First-principles data

When Sr2BiFeO6 [P21/c] is calculated with r²SCAN + spin-orbit coupling, the orbital moments (spins along [1 0 0.10], Fe) is 0.015 μB. When CrFeNi2 [P4/mmm] is calculated with r²SCAN + spin-orbit coupling, the orbital moments (spins along c, Cr) is -0.008 μB, the orbital moments (spins along c, Fe) is 0.058 μB, the orbital moments (spins along a, Cr) is 0.001 μB and the orbital moments (spins along a, Fe) is 0.051 μB. When Y12Ni6Zn [Im-3] is calculated with r²SCAN, the Curie Weiss temperature is 12 K. We ran r²SCAN+rVV10 on Au-197 Moessbauer spectrometry of Zn2AuGaTe4 [I-42m] and found that its quadrupole splitting (Au) is 0.21 mm/s, its field gradient Vzz (Au) is 1.95 ×10²¹ V/m² and its field gradient's asymmetry (Au) is 0.00. When Au-197 Moessbauer spectrometry of ZnAu2(SO4)4 [Fdd2] is calculated with r²SCAN, the quadrupole splitting (Au) is -0.69 mm/s, the field gradient Vzz (Au) is -5.83 ×10²¹ V/m² and the field gradient's asymmetry (Au) is 0.85. When tetragonal ZnGeAs2 (100) covered by chalcopyrite MgGeP2 (001) is calculated with r²SCAN+rVV10 (remark: not checked against measurements), the valence offset (film less substrate) is -0.63 eV and the conduction offset (film less substrate) is 0.46 eV. We ran r²SCAN+rVV10 on Fr4AuI3 [Cmmm] and found that its field gradient Vzz (Au) is -0.55 ×10²¹ V/m², its field gradient's asymmetry (Au) is 0.86, its quadrupole coupling size (Au) is 7.23 MHz and its highest NQR line (Au) is 4.04 MHz. When SrMoF6 [R-3] is calculated with r²SCAN+U, the energy above hull is 14 meV/atom. We ran DD-RSH-CAM on a V_Sb center in GaAl2Sb3 [Cc] (Wyck. 4a, frac. coords. 0.12 0.08 0.37) (remark: further charges may be stable) and found that its transition level above valence band (+1/-1) is 0.46 eV, its transition level below conduction band (+1/-1) is 1.18 eV and its transition level below conduction band (-1/-3) is 0.62 eV. When SrCaMn2O6 [I-42m] is calculated with r²SCAN, the Neel temperature is 107 K, the mean field temperature is 178 K, the Curie Weiss temperature is -279 K, the magnon bandwidth is 33 meV, the fastest magnon speed is 11 km/s and the slowest magnon speed is 9.3 km/s. When Fe2RhIr [P4/mmm] is calculated with r²SCAN, the quadrupole coupling size (Ir) is 17.4 MHz and the highest NQR line (Ir) is 8.72 MHz. When La2AgAuZn4 [Amm2] is calculated with r²SCAN, the field gradient Vzz (Au) is 24.8 ×10²¹ V/m², the field gradient's asymmetry (Au) is 0.41, the quadrupole coupling size (Au) is 327 MHz and the highest NQR line (Au) is 168 MHz. When Cl on O's site in SrSc2(SeO3)4 [P-1] (site 2i at 0.15 0.65 0.9) is calculated with r²SCAN with HSE06 band edges, the emission width at 300 K (electron capture at charge +1) is 0.78 eV. We ran r²SCAN with HSE06 band edges on a Co_Al center in La4Al2O9 [P21/c] (Wyckoff 4e, fractional coordinates (0.15, 0.19, 0.62), defect formation energy minimized over allowed chemical potentials) and found that its formation energy with Fermi level at valence band top (charge 0) is 0.23 eV. We ran HSE on a H_i center in CuAu-ordered Ga2SbAs [P-4m2] (remark: further charges may be stable) and found that its transition level above valence band (+1/-1) is 0.60 eV and its transition level below conduction band (+1/-1) is 0.06 eV. When Zn4P6ON12 [I-43m] (at 300 K) is calculated with r²SCAN, the four phonon percent of heat carrying phonons scattering is 5 and the tunnelling percent of conductivity is 1. When a Cu_i center in black P [Cmce] is calculated with HSE (remark: further charges may be stable), the transition level above valence band (+1/0) is 0.51 eV. When SrZnHf2N4 [Cmcm] is calculated with r²SCAN, the hole polaron mass is 0.98 m_e. We ran r²SCAN+rVV10 on trigonal GeO2 (10-10) covered by hexagonal NiSb (10-10) and found that its shortest distance across is 1.97 Å and its interface dipole is -1.06 eV. We ran r²SCAN+rVV10 on BiMnIn2S6 [P21/m] (at 300 K) and found that its lattice thermal conductivity (b) is 2.2 W/(m K). We ran r²SCAN on SrMg3Pd [Pm-3m] and found that its field gradient Vzz (Sr) is 0.00 ×10²¹ V/m², its field gradient Vzz (Mg) is -3.17 ×10²¹ V/m², its field gradient's asymmetry (Mg) is 0.00, its quadrupole coupling size (Mg) is 15.3 MHz, its highest NQR line (Mg) is 4.58 MHz and its field gradient Vzz (Pd) is 0.00 ×10²¹ V/m². When Ti2MnRh9 [P4/mmm] is calculated with r²SCAN + spin-orbit coupling, the orbital moments (spins along c, Mn) is 0.016 μB and the orbital moments (spins along b, Mn) is 0.014 μB. We ran r²SCAN on PrIrGe2 [Immm] and found that its field gradient Vzz (Ir) is -16.0 ×10²¹ V/m², its field gradient's asymmetry (Ir) is 0.87, its quadrupole coupling size (Ir) is 317 MHz and its highest NQR line (Ir) is 177 MHz. When Pm-3m VRh3(100) on F-43m InP(100) is calculated with r²SCAN+rVV10, the interface dipole is -0.25 eV. When Cs2HgCl4 [Pnma] is calculated with r²SCAN+rVV10, the field gradient Vzz (Hg) is -8.59 ×10²¹ V/m², the field gradient's asymmetry (Hg) is 0.83, the quadrupole coupling size (Hg) is 80.4 MHz and the highest NQR line (Hg) is 44.6 MHz. When anti-K2NiF4-type Ca4Bi2O is calculated with HSE06 + spin-orbit coupling, the undoped Seebeck coefficient (600 K) is 6 μV/K. When Ba4Mg(CN2)4F2 [P21/c] (absolute temperature 300 K) is calculated with r²SCAN, the median free path (heat carriers) is 21 nm and the median lifetime (heat carriers) is 6.9 ps. When CaIr2Al2 [P4/mbm] is calculated with r²SCAN, the quadrupole coupling size (Ir) is 713 MHz and the highest NQR line (Ir) is 363 MHz. When InAl3N4 [Cm] is calculated with r²SCAN (remark: signs depend on the cell's orientation), the electrons' part of the Pockels coefficient (r13) is 0.02 pm/V, the electrons' part of the Pockels coefficient (r51) is 0.02 pm/V, the electrons' part of the Pockels coefficient (r11) is 0.14 pm/V, the electrons' part of the Pockels coefficient (r21) is 0.07 pm/V, the electrons' part of the Pockels coefficient (r53) is 0.25 pm/V and the electrons' part of the Pockels coefficient (r33) is 0.00 pm/V. We ran r²SCAN on the 189Os Mössbauer spectrum of Rb3OsH7 [Fmm2] and found that its quadrupole coupling (Os) is -9.98 mm/s, its field gradient Vzz (Os) is -14.0 ×10²¹ V/m² and its field gradient's asymmetry (Os) is 0.10. When HgCdCl2 [R-3m] is calculated with r²SCAN+rVV10, the field gradient Vzz (Hg) is 3.58 ×10²¹ V/m², the field gradient's asymmetry (Hg) is 0.00, the quadrupole coupling size (Hg) is 33.5 MHz and the highest NQR line (Hg) is 16.7 MHz. When CB electrons in α-AgSbS2 [C2/c] is calculated with r²SCAN + spin-orbit coupling, the Seebeck coefficient at 600 K (doping 1e+18 per cm³) is -613 μV/K, the Seebeck coefficient at 600 K (doping 1e+19 per cm³) is -415 μV/K, the Seebeck coefficient at 600 K (doping 1e+20 per cm³) is -222 μV/K and the Seebeck coefficient at 600 K (doping 1e+21 per cm³) is -62 μV/K.